reaction MoH2(EtCp)2* → MoH2(cyclo[C(CH2CH2)CHCHCHCH])(EtCp)* + H* on Mo(110) by rev-vdW-DF2 (remark: it probably has a faster way to split) -> r(C···H) of the scissile bond in the transition structure 1.54 Å, modulus of the imaginary harmonic frequency of the transition structure on a rigid slab 1079 cm-1, net atomic Bader charges summed over the adsorbate in the transition state -1.84 e, ΔE_ZPE‡ for the forward reaction -0.18 eV
Mo((CH3)3CNH)(NH3) adsorbed on Mo/N-terminated β-Mo2N(001) by r2SCAN+rVV10//rev-vdW-DF2 (remark: the same calculation in rev-vdW-DF2 missed its lab check) -> energy of formation from Mo(s), CH4(g), NH3(g) and H2(g) 1.82 eV
CHOH(ads) → COH(ads) + H(ads) on Si-terminated C54-phase TiSi2(111) by r2SCAN+rVV10//rev-vdW-DF2 (remark: the same calculation in rev-vdW-DF2 missed its lab check) -> barrier height from the adsorbed reactant to the transition state 0.78 eV
IrSi (Pnma), 0.2 at.% excess Ir by r2SCAN + transition-state theory with r2SCAN vibrations (remark: this method missed its lab check on diffusion in compounds; the perfect crystal would probably distort at 0 K; a lower path may exist; the crystal distorts easily, so it may depend on the cell; may not be converged with the cell's size) -> local Arrhenius slope −k_B ∂ln D/∂(1/T) at 300 °C for net-transport, non-tracer D of whole formula units along c 2.48 eV, log10 of the mass-transport (not tracer) diffusion coefficient of whole formula units in cm²/s at 100 °C along the c axis -39.0, log10 of the mass-transport (not tracer) diffusion coefficient of whole formula units in cm²/s at 300 °C along the c axis -27.3, log10 of the mass-transport (not tracer) diffusion coefficient of whole formula units in cm²/s at 400 °C along the c axis -24.1, pre-exponential factor of the net-transport (non-tracer) diffusion coefficient of whole formula units along the c axis 3e-06 cm²/s, ΔV* of the net-transport diffusivity of whole formula units (not tracer), along c 0.78 atomic volumes
Lu-doped layered hexagonal Al0.67Sc0.33N (8.33% of cation sites, layers held flat), no applied stress, one SQS realization with cell contents Al28Sc16Lu4N48 by r2SCAN+rVV10 (remark: not checked against measurements) -> a-axis lattice parameter 3.477 Å, lattice constant c 4.352 Å
Zr impurity replacing Hf at the 180° DW on (010) in the polar o-phase (Pca2_1) of HfO2, with the tetragonal pattern kept and the polar layers in register, at +1% biaxial strain across the polar axis, charge 0, defect at (0, 0, 0) of the non-polar parent's cell, one defect per 53 Å² of wall, wall moving with oxygen staying in its cation tetrahedron by PBEsol on r2SCAN+rVV10 geometries (remark: not checked against measurements) -> migration barrier for the domain-wall step through the defect, easier direction 0.244 eV, barrier to the wall stepping through the defect in the less favourable direction 0.267 eV, maximum cumulative energy rise as the domain wall passes the defect, easier direction 0.310 eV, highest overall energy barrier for domain-wall motion past the defect in the harder direction 0.311 eV, domain-wall propagation barrier in the absence of the defect, at equal wall area 0.288 eV
m-hafnium oxide, S_O, charge +2, on the O site with 3 Hf at 2.04 to 2.14 Å, atom: S with 1 O at 1.72 Å and 5 Hf at 2.49 to 3.33 Å, part of the defect by PBEsol ΔSCF on r2SCAN geometries (remark: such values missed their lab check, which had only other elements) -> S 2p binding energy minus that of sulfur substituting for oxygen in charge state 0 2.95 eV
a-InGaZnO4, In atom (bonded to 5 O; 2.89 Å from the defect) at interstitial H (charge +1; as a hydroxyl; nearest metals Zn at 2.5 Å, Ga at 2.5 Å, In at 2.6 Å, Zn at 2.6 Å and In at 2.9 Å) by r2SCAN (remark: not checked against measurements; a learned potential made the glass; includes a lasting rearrangement of the glass; without the cell's charged background, about 0.2 eV higher per unit of positive charge; with the core hole its sign may differ) -> initial-state ΔBE(In 1s) vs. the In mean in the defect-free film -0.08 eV, initial-state In 1s core-level shift (CLS) from the same atom's binding energy in the pristine structure 0.19 eV
the gas-phase dissociative electron attachment e⁻ + Ti(NH2)3 → Ti(NH2)2⁻ + NH2 by PBE0-D3(BJ)//ωB97X-D3(BJ) (remark: not checked against measurements) -> 0 K thermochemical limit for the reaction 3.66 eV
decomposition Al(C2H5)Cl* → Al(C2H5)* + Cl* over Al-terminated γ-TiAl(110) by r2SCAN+rVV10//rev-vdW-DF2 (remark: the same calculation in rev-vdW-DF2 missed its lab check; the slab's lower magnetic state isn't used) -> barrier height from the adsorbed reactant to the transition state 0.20 eV
gaseous Ru(EtCp)Et(CO)⁺, doublet, cation of: carbonyl(ethyl)(ethylcyclopentadienyl)ruthenium by ωB97X-D3(BJ) -> zero-point vibrational energy 5.906 eV
a-C:H (36% H) containing one added Li atom, total charge +1, E_F halfway between the band edges, sample mean over cells with the metal at each cell's lowest-energy site by DD-PBE0 on r2SCAN geometries (remark: not checked against measurements; the glass is a bond-switching model) -> solution energy referenced to the isolated Li atom -1.49 eV
Gd,Ta co-doped antipolar orthorhombic Pbca HfO2 with 12.5% Gd and 12.5% Ta on the cation sites, no applied stress, one SQS realization with cell contents Hf24Gd4Ta4O64 by PBEsol (remark: not checked against measurements) -> total energy relative to the ferroelectric orthorhombic phase (Pca21) -12.0 meV per formula unit
alpha-bismuth telluride, B_Te, site 6c, coordination Bi ×3, Te ×2, d_avg = 3.36 Å, growth conditions minimizing the defect's E_form, μ_B − μ_B(element) = 0 eV, μ_Te − μ_Te(element) = -0.45 eV by r2SCAN+rVV10 with HSE06 band edges (remark: not checked against measurements) -> defect formation energy at mid-gap 3.52 eV
H-transfer step from adsorbed CH3CH2CH3 to the W(110) surface, CH3CH2CH3* → CH3CH2CH2* + H* by RPBE//rev-vdW-DF2 (remark: not checked against measurements) -> energy of reaction with all species adsorbed separately -0.41 eV
SiCl3(ads) on NiSi2(111) with Si termination by rev-vdW-DF2 (remark: this method missed its lab check) -> formation energy E_f with respect to gaseous HCl, SiH4 and H2 -3.32 eV
La-doped layered hexagonal Al0.75Sc0.25N (8.33% of cation sites, layers held flat), pinned to the wurtzite polymorph's (0001) surface mesh, biaxial in-plane strain of +3%, cation disorder from a single Al32Sc12La4N48 SQS by r2SCAN+rVV10 -> V/N_cation 22.53 Å3, axial ratio 1.335, mean in-plane stress (tensile positive) -9.1 GPa
a-SiO2 (4.1 OH/nm²), reaction O-H* + RuO4 → O-RuO3(OH)* at a full inhibitor layer of pivalic acid (bound by tBuCOOH + OH* → C5H9O2* + H2O; 2.8 per nm²), less one molecule per cell,, 1.45 nm² supercell, gas pressure 10 Pa by transition-state theory on r2SCAN+rVV10 (remark: not checked against measurements; one patch of a glass that a learned potential made; the slab has a lower form; with estimated vibrations) -> log10 of the attempt frequency for reaction from the adsorbed state in s⁻¹ at 250 °C 11.2, log10 of the rate constant from the adsorbed state in s⁻¹ at 250 °C -0.2
amorphous InGaO_x (In/Ga = 1/2), O atom (bonded to 1 In and 2 Ga at 1.84 to 2.17 Å) (the higher in coupling of 2 such), quenched sample no. 1, free of defects by r2SCAN (remark: such values missed their lab check; a learned potential made the glass) -> C_Q (e²qQ/h) of ¹⁷O 4.37 MHz, quadrupolar asymmetry parameter η_Q 0.79
magnesium oxide (MgO), Cr_Mg, RTA at 300 K, q = +1, S = 3/2, n_def = 1×10²⁰ cm⁻³, without phonon–carrier scattering by r2SCAN + T-matrix and Boltzmann transport (remark: this method missed its lab check on dopants that give free carriers; the defect's scattering is probably a little low; leaves out scattering by the defect's spin or reorientation) -> phonon frequency at 50% cumulative lattice thermal conductivity 6.2 THz, phonon mean free path at 50% cumulative thermal conductivity 37 nm
clean cobalt (0001) surface, reaction hexyne → C6H9* + H* (by C-H scission; hexyne = 3-hexyne), simulation cell cross-section 0.84 nm² by rev-vdW-DF2//r2SCAN+rVV10 (remark: r2SCAN+rVV10 missed its lab check on barriers) -> activation energy E_a referenced to the adsorbed state 0.52 eV, energy of the transition state with respect to the separated reactants -2.39 eV
Zr on Ru's site in amorphous Ru50Ta50, mean over sites by PBEsol on r2SCAN geometries (remark: not checked against measurements; a learned potential made the glass; only 2 sites gave a value) -> substitution energy with bulk Zr and bulk Ru as reference states 0.74 eV
one He atom on defective freestanding ML h-BN (single V_B) by transition-state theory on rev-vdW-DF2 on r2SCAN+rVV10 geometries (remark: not checked against measurements; rough, by a factor of ten or more; no tunnelling) -> log10(k/s⁻¹) for crossing the permeation barrier, per pore, from the gas at 1 bar and 25 °C -27.0, log10(k/s⁻¹) for crossing the permeation barrier, per pore, from the gas at 1 bar and 400 °C -8.2
otherwise hydrogen-covered silicon (001)-(2×1) surface with SB steps in the nonrebonded configuration, reaction Si2H6(g) → Si2H5* + H* (dissociative adsorption) at two neighbouring atoms of a step's edge (bare Si and bare Si), periodic surface cell, 4.73 nm² by transition-state theory on HSE06-D3(BJ)//r2SCAN+rVV10 (remark: r2SCAN+rVV10 missed its lab check on barriers; a spin crossing wasn't calculated; its electronic state is in doubt) -> base-10 logarithm of the rate constant (s⁻¹) at 1000 °C, with the adsorbed state as the initial state 11.4
rutile titanium dioxide (P42/mnm), Si_O by r2SCAN with HSE06 band edges (remark: such peaks were too low in GaN) -> emission peak energy for radiative hole capture in charge state +3 2.61 eV
the aqueous cleavage of the Si-C bond of Si(OSiH3)(OH)2-CH3 (a cluster model of a low-k organosilicate) by water, 3 further explicit waters, in pure water, associative path by ωB97M-V/C-PCM//B3LYP-D4 (remark: this method missed its lab check) -> ΔG of the reactant complex vs. separated reactants (25 °C) 12.3 kJ/mol, Gibbs free energy at 25 °C of adduct intermediate Int1 referenced to the infinitely separated reactants 111.8 kJ/mol, Gibbs free energy change from the isolated reactants to the second transition state (involving 2 H transfers) at 25 °C 114.0 kJ/mol, relative Gibbs energy of the adduct INT2 (25 °C, separated reactants as zero) 62.1 kJ/mol, Gibbs energy of the third transition state relative to the separated reactants (Si-C breaks and 2 H transfers, 25 °C) 205.2 kJ/mol, relative Gibbs energy of the post-reaction complex (25 °C, separated reactants as zero) -78.4 kJ/mol
Al-doped monoclinic HfO2 (P21/c) with Al on 6.25% of cation sites and charge-compensating vacancies on 1.56% of O sites, epitaxial constraint: polar phase (001), biaxial strain -1%, orientation of lowest energy for this phase, 1 SQS, Hf30Al2O63 by r2SCAN+rVV10 (remark: not checked against measurements) -> energy difference from the polar Pca2_1 film, E − E_film(Pca2_1) -30.6 meV per formula unit
NiAl (Pm-3m), randomly placed interstitial C atoms, 11.8 per 100 lattice sites, begun on the site that a DFT search chose by PBEsol (remark: the interstitials may not be on their most stable site; many interstitials left their starting site; the lattice partly rebuilt itself on relaxing; a cell changed shape, which a film might not allow; not fully relaxed) -> typical nearest-neighbour C–C separation 3.24 Å, typical separation of C from its nearest Al neighbour 1.96 Å, typical separation of C from its nearest Ni neighbour 1.94 Å, typical nearest-neighbour Al–Al separation 2.70 Å, typical separation of Al from its nearest Ni neighbour 2.40 Å, typical nearest-neighbour Ni–Ni separation 2.64 Å
one Mo atom on a free-standing pristine HfS2 monolayer with the octahedral 1T structure by HSE06+rVV10 on r2SCAN+rVV10 geometries (remark: not checked against measurements) -> E_b for penetration through the sheet, from the landing site 2.91 eV
H_i near the m-HfO2(001)/a-SiO2 interface, in m-HfO2, 5.6 Å from interface 2, coordinated to 1 O for q = +1 and 3 Hf for q = -1 by TASK (remark: one site in one model; a metastable level in HSE06; the H stays a proton, with its electrons on the stack's own atoms; its depth differs with its charge; the same calculation in HSE06 missed its lab check) -> (0/-1) charge transition level above the VBM of monoclinic HfO2 1.89 eV
gas-phase abstraction reaction of AlH(CH3)2 with CH3 to give AlH(CH2)(CH3) and CH4 by ωB97X-D3(BJ) -> ΔS_rxn at 298 K and 1 bar -12.3 J/(mol K), zero-point energy correction to the reaction enthalpy 7.7 kJ/mol
t-phase Hf0.5Zr0.5O2 (P42/nmc) with 3.12% Ca (cation-site basis) and 1.56% compensating O vacancies (O-site basis), epitaxial constraint: polar phase (001), biaxial strain 0%, orientation of lowest energy for this phase, 1 SQS, Zr16Hf15CaO63 by HSE06 on r2SCAN+rVV10 geometries (remark: not checked against measurements) -> energy of the highest filled state with respect to the polar Pca2_1 film's, with the anions as the alignment reference -0.08 eV, CBO with respect to the polar Pca21 film, aligned at the anions 0.39 eV